compound	space group	system	measured	method	calculated band gap [eV]
KLiTlSb	R3m	-	-	DFT-r2SCAN	0.50
Ba2CoAuN2	Pmmm	-	-	DFT (LDA)	0.00
W5Mo7	P2/m	-2% biaxial strain in the (001) plane	-	DFT-r2SCAN	0.00
LiHg2TlO4	I-42m	-	-	DFT-HSE06	0.49
Mn8Co10NiPd	I4/mmm	-	-	mBEEF	0.00
YGe3	Cmcm	at 2 GPa	-	HISS	0.00
ScAu6Zn	P4/mmm	-	-	DFT-HSE06	0.00
Sc2InGaO6	R-3	R-3 order with 33% unlike pairs	-	DFT-r2SCAN	3.83
lithium chromium oxide	C2/m	-	-	evGW0@r²SCAN	4.89
SrCa2Te3	P-3m1	-	-	SCAN	1.99
zinc-blende CdS	F-43m	-	band gap = 2.4 eV (sphalerite)	DFT (LDA)	0.91
ScSbS	P4/nmm	on the lattice of ScAsS	-	HSE12	0.00